{"compound": "Al vacancy near the interface of SiO2 deposited on the polar faces of Al0.25Ga0.75N", "system": "3.9 Å into Al0.25Ga0.75N from interface 2, N-polarity (000-1) face of Al0.25Ga0.75N touching SiO2, 4 bonds to N", "method": "TASK", "remark": "one site in one model; shallow levels aren't counted; the defect moves or rebonds away from this site", "stable defect charge at E_F − E_V = 0, with E_V that of Al0.25Ga0.75N [e]": 3, "thermodynamically stable charge state at E_F = E_CBM in Al0.25Ga0.75N [e]": -3}